Simulation summary

Q: What does LC-ωPBE-D3(BJ)/SMD//B3LYP-D4 with no outer waters and a literature proton hydration energy give for the reduction [Cu(C₂H₃O₃)(H₂O)₄]⁺ + e⁻ = [Cu(C₂H₃O₃)(H₂O)] + 3 H₂O in aqueous solution (ligand, in any protonation state: glycolate) (remark: the same calculation in ωB97M-V/SMD missed its lab check; the method's mean absolute error on like measurements is 0.44 V)?
A: The E° vs SHE is 0.63 V.

Q: What does DD-r2SCAN give for the Ti_B defect in zinc-blende BAs (minimum-energy configuration at every charge state) (remark: not checked against measurements)?
A: The relaxation volume in charge state 0 is 20.9 Å3, the (dE_f/dε_∥)_min over orientations, (001) biaxial strain, tension positive, q = 0 is -311 meV/%, the maximum dE_f/dε over defect orientations for biaxial tensile strain in the (001) plane, charge state 0 is -253 meV/%, the lowest slope of formation energy vs. tensile strain among defect orientations, uniaxial stress along [110], charge 0 is -153 meV/% and the strain sensitivity of the defect formation energy under [110] uniaxial tensile stress, signed maximum over orientations (q = 0) is -124 meV/%.

Q: What does harmonic transition-state theory on r2SCAN+rVV10//rev-vdW-DF2 give for SiH₃N(CH₃)₂* → N(CH₃)₂* + SiH₃* on I-precovered, Si-terminated TaSi₂(10-12) (6.5 I/nm²) (surface cell area 1.53 nm²) (remark: the same calculation in rev-vdW-DF2 missed its lab check on clean surfaces' barriers; the surface itself rearranges; the layer rearranges into a higher form than its reference, and a lower one may exist; the search may have missed a lower arrangement of the layer; may be too fast, as any rise to the separated fragments isn't counted)?
A: The log10 of the reactive sticking coefficient at 300 °C, neglecting site blocking by the layer is -30.3.

Q: What does r2SCAN ΔSCF give for an O atom (of a hydroxyl; neighbours Zn at 1.96 Å (which has 4 O), Zn at 1.96 Å (4 O), Zn at 2.19 Å (5 O); H at 0.978 Å; 0.98 Å from the defect) at interstitial H (charge +1; as a hydroxyl; nearest metals Zn at 2.4 Å, Zn at 2.5 Å, Zn at 2.5 Å, In at 2.6 Å and In at 3.0 Å) in In-Ga-Zn oxide (amorphous, 2:1:2 metal atomic ratio) (remark: a learned potential made the glass; includes a lasting rearrangement of the glass; without the cell's charged background, about 0.2 eV higher per unit of positive charge)?
A: The E_B(O 1s) − ⟨E_B(O 1s, defect-free film)⟩ is 1.44 eV.

Task: estimate the r2SCAN+rVV10//rev-vdW-DF2 result for Mo(NH₂)(CO)₄* → Mo(NH)(CO)₄* + H* on the Mo/N-terminated β-Mo₂N(001) surface (remark: the same calculation in rev-vdW-DF2 missed its lab check; a ligand is bound by another atom than usual; the barrier may be far too high, as the path may not begin at the reactant's lowest pose).
Answer: activation barrier relative to the adsorbed reactant 1.71 eV

Q: What does ωB97M-V//ωB97X-D3(BJ) give for the gas-phase reaction between RuCl₄ and SiCl₂ yielding the insertion product Ru(SiCl₃)Cl₃ (remark: this method missed its lab check on transition metals' reaction enthalpies; a ground state's spin is unsure)?
A: The Δ_rH(298 K) is -273.1 kJ mol⁻¹, the free enthalpy of reaction Δ_rG at 100 °C and 1 bar is -205.9 kJ mol⁻¹, the free enthalpy of reaction Δ_rG at 200 °C and 1 bar is -187.3 kJ mol⁻¹, the free enthalpy of reaction Δ_rG at 300 °C and 1 bar is -168.9 kJ mol⁻¹ and the free enthalpy of reaction Δ_rG at 400 °C and 1 bar is -150.5 kJ mol⁻¹.

Q: What does DFT (r2SCAN) give for a Ga atom (bonded to 4 O; 3.69 Å from the defect) at an O vacancy with one H 2.2 Å away (charge -1; as H on metal; the missing O was bonded to 2 In and 2 Ga; the metals nearest to the vacant site are In at 1.5 Å, Zn at 1.7 Å, In at 2.3 Å, Ga at 2.8 Å and Ga at 3.7 Å) in In-Ga-Zn oxide (amorphous, 4:2:3 metal atomic ratio) (remark: not checked against measurements; a learned potential made the glass; metals trap two of the electrons, and in HSE06 such forms are almost never as stable as charge +1; without the cell's charged background, about 0.2 eV higher per unit of positive charge; with the core hole its sign may differ)?
A: The initial-state contribution to the Ga 1s binding energy shift from the average over Ga atoms in the defect-free film is 0.06 eV and the initial-state Ga 1s core-level binding energy shift relative to the same atom in the defect-free structure is 0.01 eV.

Task: estimate the r2SCAN-D4//ωB97X-D3(BJ) result for the gas-phase ion-pair formation e⁻ + As(NH2)(NHtBu)2 → As(NHtBu)2⁺ + NH2⁻ + e⁻ (remark: not checked against measurements).
Answer: 0 K thermochemical threshold energy 7.73 eV

Task: estimate the RPBE on r2SCAN+rVV10 geometries result for one Nb atom on free-standing monolayer 1H-MoSe2 with O in place of one Se of the upper face (remark: the same calculation in r2SCAN+rVV10 missed its lab check; the highest hop lies on one face, not in the crossing).
Answer: energy at the penetration transition state, referenced to the free atom -1.47 eV and energy relative to an adatom on the pristine sheet at the transition state for passing through 0.23 eV

Task: estimate the harmonic transition-state theory on r2SCAN+rVV10//rev-vdW-DF2 result for the reaction CNH* → NH* + C* on Al/Co-terminated CoAl(110) (remark: the same calculation in rev-vdW-DF2 missed its lab check on barriers; the slab's lower magnetic state isn't used).
Answer: base-10 logarithm of the per-site reverse rate constant in s⁻¹ at 300 °C and unit coverages -1.0

Task: estimate the hybrid DFT (HSE06) result for Fᵢ–Nb_Hf in monoclinic HfO₂ (P2₁/c, #14) (charge -2, spin 1, about C1 symmetry, nucleus: Nb with 7 O at 2.07 to 2.33 Å, part of the defect and with the most spin) (remark: transition-metal guests' couplings missed their lab check; much of the isotropic part may be the PAW potential's error; the PAW potential put a test molecule's isotropic part far off; the orbital term is left out, and may be large).
Answer: ⁹³Nb HFC principal value (smallest in magnitude) -198 MHz, intermediate-magnitude principal value of the ⁹³Nb hyperfine tensor -249 MHz, principal component of A(⁹³Nb) with the largest absolute value -260 MHz and core-polarisation (CP) term in the isotropic HFCC of niobium-93 -43.2 MHz

Task: estimate the PBE0-D3(BJ)//ωB97X-D3(BJ) result for the gas-phase protolysis ScCp2Cl + CH3CH2OH → Sc(CH3CH2O)Cp2 + HCl (remark: the same calculation in ωB97M-V missed its lab check on transition metals' reaction enthalpies).
Answer: Δ_rH(298 K) 54.9 kJ mol⁻¹

Q: What does HSE06 ΔSCF on r2SCAN geometries give for the O atom (of those within 4 Å) whose 1s level changes most at interstitial H (charge -1) in amorphous In-Ga-Zn oxide (In:Ga:Zn = 1:1:2) (remark: not checked against measurements; a learned potential made the glass; some sites include a lasting rearrangement of the glass; most sites probably have a lower form)?
A: The 1σ scatter in ΔE_B(O 1s) over 33 sites is 0.39 eV.

Task: estimate the r2SCAN+rVV10//rev-vdW-DF2 result for the reaction SiH4* → SiH3* + H* on Si-terminated PtSi(011) (axes b < a < c) precovered with 3.8 CH2CHCH2 per nm² (surface cell area 1.58 nm²) (remark: not checked against measurements).
Answer: ΔE_r (each adsorbed species calculated separately) -0.52 eV

Q: What does transition-state theory with Eckart tunneling on r2SCAN-D4//ωB97X-D3(BJ) give for the gas-phase ligand exchange MoO2I2 + Al(N(CH3)2)3 → MoO2(N(CH3)2)I + Al(N(CH3)2)2I (remark: not checked against measurements; overstated, as the saddle lies below the reactants; the pair may be trapped as a complex)?
A: The common logarithm of the high-pressure limiting rate coefficient in cm³ molecule⁻¹ s⁻¹ at 100 °C is -12.4, the common logarithm of the high-pressure limiting rate coefficient in cm³ molecule⁻¹ s⁻¹ at 200 °C is -13.4, the common logarithm of the high-pressure limiting rate coefficient in cm³ molecule⁻¹ s⁻¹ at 300 °C is -14.0 and the common logarithm of the high-pressure limiting rate coefficient in cm³ molecule⁻¹ s⁻¹ at 400 °C is -14.4.

Task: estimate the DFT (r2SCAN) result for the 11 O atoms (those within 4 Å of the defect) at interstitial H (charge -1; as H on metal; nearest metals Zn at 1.7 Å, Zn at 1.7 Å, Zn at 2.2 Å, Zn at 2.8 Å and Zn at 3.4 Å) in a-Ga-Zn-O (cation ratio Ga:Zn = 1:5) (remark: not checked against measurements; a learned potential made the glass; usually not the lowest form at this charge; without the cell's charged background, about 0.2 eV higher per unit of positive charge).
Answer: mean initial-state chemical shift in O 1s binding energy with respect to the same sites in the defect-free host -0.16 eV

Q: What does r2SCAN+rVV10 give for one H₂ molecule on free-standing pristine monolayer 1H-WS₂ (at the physisorption minimum)?
A: The total spin magnetic moment is 0.00 μ_B.

Task: estimate the transition-state theory on RPBE with r2SCAN+rVV10's prefactor result for a single Al adatom on Ta(100) (remark: the same calculation in r2SCAN+rVV10 missed its lab check on barriers).
Answer: Γ_hop per path in the easiest direction at 25 °C 2.8e-09 s⁻¹, Γ_hop per path in the easiest direction at 100 °C 5.6e-05 s⁻¹, Γ_hop per path in the easiest direction at 250 °C 4.5 s⁻¹ and Γ_hop per path in the easiest direction at 400 °C 2400 s⁻¹

Task: estimate the DFT (PBEsol) result for polar orthorhombic (Pca21) Hf0.5Zr0.5O2 with Ca on 6.25% of the cation sites and compensating vacancies on 3.12% of the O sites ((111) film at 0% biaxial strain, one quasi-random Hf15Zr15Ca2O62 cell, uniform polarization reversal through the tetragonal structure) (remark: not checked against measurements; the tetragonal structure is distorted).
Answer: energy barrier to polarisation reversal, ΔE_b 44.5 meV per formula unit, energy of the switched state relative to the initial state, with the dopant sites unchanged 36.8 meV per formula unit and spontaneous polarisation along c, taken as half the switched charge 44.6 μC/cm²

Q: What does rev-vdW-DF2 give for MoH2Cp2 adsorbed on Si-terminated tetragonal MoSi2(112) precovered with 6.1 Cl per nm² (surface cell area 1.65 nm²) (remark: this method missed its lab check on clean surfaces; the surface itself rearranges; includes a transfer of charge that depends on the cell, and is probably overstated; the search may have missed a lower arrangement of the layer; may include a further rebuilding of the surface)?
A: The chemisorption or physisorption energy (negative if bound) is -0.90 eV.

Task: estimate the DFT (r2SCAN) result for an O atom (bonded to 3 Ga; 2.67 Å from the defect) at interstitial H (charge -1; as H on metal; nearest metals Ga at 1.5 Å, Ga at 2.5 Å, Ga at 3.0 Å, Ga at 3.1 Å and Ga at 3.3 Å) in a-In-Ga-O (cation ratio In:Ga = 1:2) (remark: such values missed their lab check; a learned potential made the glass; usually not the lowest form at this charge).
Answer: ¹⁷O quadrupole coupling constant (C_Q) 5.45 MHz and quadrupolar asymmetry parameter η_Q 0.66

Q: What does hybrid DFT (HSE06) give for Mg_Al–C_O in α-Al₂O₃ (charge -1, spin 1, about C1 symmetry, nucleus: O with 4 Al at 1.85 to 2.00 Å, 2.66 Å from the atom with the most spin)?
A: The N_p↑ − N_p↓ in the atom's PAW sphere is 0.032 electrons.

Task: estimate the DFT (r2SCAN) result for Hᵢ–Vac_P in zinc-blende GaP (defect charge of +2) (remark: such values missed their lab check, which had only other elements; one k-point can split like atoms by about 0.3 eV).
Answer: ΔE_B(Ga 2p) w.r.t. perfect bulk (initial-state approx., 1 atom, 2.0 Å from defect center) 0.41 eV, initial-state Ga 2p core-level binding-energy shift relative to the perfect crystal, averaged over 3 atoms 2.9 Å from the defect center 1.30 eV, initial-state P 2p core-level binding-energy shift relative to the perfect crystal, averaged over 3 atoms 3.6 Å from the defect center 0.44 eV, initial-state P 2p core-level binding-energy shift relative to the perfect crystal, averaged over 5 atoms 3.9 Å from the defect center 0.70 eV and initial-state P 2p core-level binding-energy shift relative to the perfect crystal, averaged over 3 atoms 4.1 Å from the defect center 0.76 eV

Q: What does DFT (r2SCAN) give for substitutional N on the Si sublattice with added H, close to the interface of SiO₂ on Si(001) (model 3) (located in Si, interface 1 at a distance of 7.3 Å) (remark: one site in one model; the passivant doesn't stay bonded at the defect; this method missed its lab check)?
A: The r(Si-H) at charge 0 is 1.474 angstrom, the silicon–hydrogen harmonic stretching wavenumber, charge state 0 is 2242 cm^-1, the fundamental Si-H stretch frequency (anharmonic), charge state 0 is 2141 cm^-1, the harmonic Si-D stretch wavenumber at charge state 0 is 1613 cm^-1 and the anharmonic Si–D stretching-mode wavenumber (q = 0) is 1562 cm^-1.

Q: What does rev-vdW-DF2 give for IrCl₃ adsorbate on the Si-terminated (011) surface of IrSi (axis setting b < a < c) precovered with 12.7 H atoms per nm² (surface cell area 1.57 nm²) (remark: it may split as it lands)?
A: The q_ads (Bader) is -1.32 e, the work function shift upon adsorption is 0.67 eV and the largest harmonic frequency of the adsorbed species is 347 cm^-1.

Task: estimate the HSE06 on r2SCAN geometries result for an In atom (bonded to 7 O; 3.54 Å from the defect) at interstitial H (charge -1; as H on metal; nearest metals In at 2.0 Å, In at 2.0 Å, Ga at 3.0 Å, Ga at 3.2 Å and In at 3.5 Å) in a-In-Ga-O (cation ratio In:Ga = 2:1) (remark: such values missed their lab check, which had only other elements; a learned potential made the glass; usually not the lowest form at this charge; includes a lasting rearrangement of the glass).
Answer: C_Q(¹¹⁵In) 152 MHz

Q: What does LC-ωPBE-D3(BJ)/SMD//B3LYP-D4 give for the aqueous oxidation of the Ge-Si bond of Ge(SiH3)2(OH)-SiH3 (a cluster model of SiGe) by H2O2 (3 further explicit waters, etchant at 1 mol/L, multistep oxidation) (remark: this method missed its lab check; in ωB97M-V/SMD it lies below a neighboring minimum, so is no barrier from that side)?
A: The Gibbs activation energy ΔG‡ of TS1 measured from the separate reactants (2 H transfers with formation of the Si-O bond, 25 °C) is 79.1 kJ mol⁻¹ and the Gibbs free energy change from the isolated reactants to the second transition state (hydrogen transfer) at 25 °C is 78.6 kJ mol⁻¹.

Task: estimate the LAK on r2SCAN geometries result for an In atom (with a share of the trapped electrons; neighbours O at 2.15, 2.16, 2.26 and 2.28 Å; nearest metal In at 3.10 Å; 4.09 Å from the defect) at interstitial H (charge -1; as a hydroxyl; nearest metals In at 2.7 Å, In at 2.8 Å, Zn at 2.9 Å, In at 3.2 Å and In at 3.3 Å) in In-Ga-Zn oxide (amorphous, 10:1:1 metal atomic ratio) (remark: such values missed their lab check, which had only other elements; a learned potential made the glass; it may ionize in a larger cell; metals trap two of the electrons, and in HSE06 such forms are almost never as stable as charge +1).
Answer: C_Q(¹¹⁵In) -187 MHz and quadrupolar asymmetry parameter η_Q 0.55

Q: What does RPBE on r2SCAN geometries give for the recoil ejection of Si(OH)2 from the surface of siloxane-bridged (0001) face of α-quartz SiO₂, starting bare, with an added HF loading of 4.9 per nm² (whole Si(OH)₂ group kicked along the outward surface normal, 2 Si–O bonds to the surface, group's Si atom 1.32 Å below the topmost atom, 1.44 nm² cell, 0 K) (remark: not checked against measurements)?
A: The frozen-fragment dissociation energy for loss of neutral Si(OH)₂ is 10.00 eV.

Q: What does PBEsol on HSE06 geometries give for Be on Ga's site next to a vacancy of Ga in wurtzite GaN (P63mc) (charge -1, spin 3/2, about C1 symmetry, nucleus: Ga with 4 N at 1.93 to 1.95 Å, 3.93 Å from the atom with the most spin)?
A: The local spin population from Voronoi analysis is 0.001 electrons.

Q: What does LAK on r2SCAN geometries give for Mo-substituted rutile GeO₂ (P42/mnm) ([Mo] = 2.2×10²¹ cm⁻³, 6.25% of Ge sites) (neutral dopants arranged periodically, fixed undoped r2SCAN cell, without spin-orbit interaction) (remark: not checked against measurements)?
A: The molybdenum character of the conduction band edge is 0.9 % and the CB edge exchange splitting (minority spin minus majority spin) is 0.022 eV.

Q: What does r2SCAN+rVV10 with HSE06 band edges give for the Br_Sb defect in ordered AlSb₀.₇₅As₀.₂₅ (P-43m, #215) (chemically ordered alloy)?
A: The most positive stable charge is 2 e and the lower limit of the stable charge states is 0.00 e.